DFT results

| crystal | space group | system | theory | remark | result |
|---|---|---|---|---|---|
| α-Al$_2$O$_3$ | No. 167 | Au-on-Al substitution (AuAl), charge -1, spin 1/2, about C1 symmetry, nucleus: O with 3 Al at 1.82 to 1.96 Å and 1 Au at 2.26 Å, 2.26 Å from the atom with the most spin | PBEsol on HSE06 geometries | - | isotropic ¹⁷O hyperfine constant A$_{iso}$ -49.1 MHz; ¹⁷O anisotropic HFCC A$_{aniso}$ (A∥ = A$_{iso}$ + 2A_aniso) -18.9 MHz; ¹⁷O quadrupole coupling constant 2.05 MHz; N↑ − N↓ in the atom's Voronoi cell 0.115 electrons |
| baddeleyite (O$_2$Zr) | - | Sc-on-Zr substitution next to a Sc-on-Zr substitution (ScZr–ScZr), charge -1, spin 1/2, about C1 symmetry, nucleus: O with 2 Zr at 2.04 to 2.13 Å and 1 Sc at 2.06 Å, 2.84 Å from the atom with the most spin | hybrid DFT (HSE06) | this charge is never the stable one | isotropic ¹⁷O hyperfine constant A$_{iso}$ -6.41 MHz; ¹⁷O anisotropic HFCC A$_{aniso}$ (A∥ = A$_{iso}$ + 2A_aniso) -5.72 MHz; ¹⁷O quadrupole coupling constant -0.87 MHz; electric field gradient asymmetry parameter 0.62; N↑ − N↓ in the atom's Voronoi cell 0.032 electrons; s-projected spin magnetization within the atom's PAW sphere 0.001 electrons |